Calculations on oxyvanite (trivanadium pentoxide) (-3% (001) biaxial strain) with PBEsol (remark: doubtful) yield a strain-induced change in total energy of 14.89 meV/atom.